Simulation summary

- Sr2PtI2 in P-3m1, no. 164: rev-vdW-DF2 magnetization M 0.00 μB per atom
- NV⁻ defect in diamond containing 3.55% carbon-13 and strained by (−1, −1, +0.5)%: VASP (PBE) and PyCCE a_iso(¹³C) at C1 100 MHz, number of nuclear memories per center 1.06, T2* (Ramsey) 0.874 µs, Hahn-echo T2 0.278 ms
- Th2Ni3 in Cmcm, (010) surface, no spin: GGA-PBE surface energy γ 0.89 J m⁻²
- PaIr3Be in Pm-3m, (210) surface: r²SCAN surface energy γ 1.49 J m⁻²
- LaPd2Ge in Pnma, no. 62: r²SCAN+rVV10 crystallographic density Dx 8.99 g cm⁻³, ΔE vs. competing phases 2 meV/atom, cohesive energy of the solid 5.21 eV per atom, total DOS at the Fermi energy 0.40 per eV per atom
- GeO2–SnO2 alloy (45% SnO2) doped with Al to 10^15.6 cm⁻³, grown at 700 °C, anion share 0.9 and a hydrogen partial pressure of 10^0 bar, with a post-growth anneal at 700 °C: VASP (PBEsol with hybrid band edges) (remark: hydrogen from H2 or its compound with the anion, whichever gives it the lower chemical potential) acceptor ionization energy 0.632 eV
- Si(111) functionalized with 1/3 ML each of CH3, H and SH under +1% strain: GGA-PBEsol surface grafting energy -0.0426 eV per site
- Σ5(210) copper grain boundary containing two B impurity atoms: GGA-PBE GB energy -0.579 J m⁻², work of separation 2.73 J m⁻², segregation energy of the least favorably bound solute -1.42 eV, excess free volume per unit boundary area 0.564 Å
- YCuS2 in Pnma, no. 62: r²SCAN+rVV10 theoretical min. direct gap 1.96 eV
- RaAuSb in P63/mmc, (10-12) surface: r²SCAN+rVV10 workfunction 3.24 eV
- TiN-gated HfO2/SiO2 bilayer (2.75 nm/0.4 nm) containing 2 cap-plane Al along with 3 O-plane and 4 contact-plane vacancies: drift-diffusion with the PBEsol/HSE06 barrier threshold voltage Vth 0.912 V, channel sheet carrier density 0.000245 10¹²/cm²
- LiInF4(010) slab in Pbcn, no. 60, against: InP: r²SCAN E_vac − E_VBM (semilocal DFT) 9.47 eV, depth of the conduction band minimum below the vacuum level in semilocal DFT 4.30 eV
- Pr6O6S5 in Amm2, no. 38: HSE ΔHf -2.80 eV per atom
- AlMoReO8 in P2_1/m, no. 11: r²SCAN crystallographic density Dx 4.57 g cm⁻³, ΔE vs. competing phases 6 meV/atom, cohesive energy of the solid 5.80 eV per atom
- Ac2BiI2 in R3m, no. 160: optB86b-vdW crystallographic density Dx 7.01 g cm⁻³, total DOS at the Fermi energy 0.82 per eV per atom
- CaTc3Co3P4(20-21) slab in P-6m2, no. 187: PET-MAD (on structures that it relaxed, not DFT) activation energy for dissociative chemisorption of N2(g) (ML potential energies and geometries) 0.08 eV, N2 dissociation barrier from the adsorbed state, with energies and relaxed structures from a machine-learned interatomic potential 1.36 eV
- rhombohedral double perovskite La2NiMnO6: r²SCAN+U V/N 11.6 Å3/atom
- dimerized H2N–Si(NH)–O–Si–H surface: GGA-PBE strain plus steric repulsion energy 0.83 eV per dimer
- GaHf11N12 in P-62m, no. 189: r²SCAN, for its lowest face E_surf 0.73 J m⁻², electron work function 5.76 eV
- LaZrNb8(001) slab in P4/nmm, no. 129: GGA-PBE workfunction 2.80 eV
- Li3(SO4)Cl in P4/nmm, no. 129: r²SCAN magnetization M 0.00 μB per atom
- CN–Si2Ge1–CN film stretched by 2% with 2×10¹³ electrons added per cm²: VASP (PBE, rigid bands) Stark shift of the band gap -101 meV, capacitive equivalent oxide thickness (CET) 1.78 nm
- SrBeSi in Imma, no. 74: r²SCAN theoretical VBM–CBM gap 0.00 eV
- F–Si(O)–S–Si–OH dimers: VASP (PBE, initial state) 2p core-level shift (CLS) of the right-hand silicon atom 0.69 eV
- Sr2AlNbO6 in R-3m, no. 166: r²SCAN V/N 11.9 Å3/atom
- Ir3P2(211) slab in P-4m2, no. 115: r²SCAN surface energy γ 1.65 J m⁻²
- NbC/(AlN)_11/GaN structure at ε = −2.2% with In in atomic plane 3 of the channel: our DFT code (LDA) (remark: planes in order from the GaN) 2DEG density 17.7 10¹²/cm², smallest buckling amplitude among the nitride planes 0.58 Å, two-dimensional electron gas (2DEG) depth 5.62 Å, subband energy separation 1.19 eV
- Rb2CdBr6 in P2_1/c, no. 14: HSE theoretical min. direct gap 2.75 eV
- CrIBr2 in C2/m, no. 12: r²SCAN+rVV10 (remark: the magnetic order is undecided) max. atomic moment 2.88 μB, saturation magnetic polarisation Js 0.30 T, lowest energy among non-FM spin configurations, referenced to FM 0.0 meV per magnetic atom
- MgAlBO4 in Pnma, no. 62: G0W0 from r²SCAN minimum direct G0W0 band gap (r2SCAN starting point) 10.08 eV, energy difference between the lowest direct and fundamental quasiparticle gaps (G₀W₀, r²SCAN starting point) 0.09 eV
- SrPd6Sn in P4/mmm, no. 123: r²SCAN V/N 17.3 Å3/atom
- chalcopyrite CuAlSe2: HSE theoretical VBM–CBM gap 2.28 eV; vs experiment: band gap 2.7 eV (chalcopyrite, direct)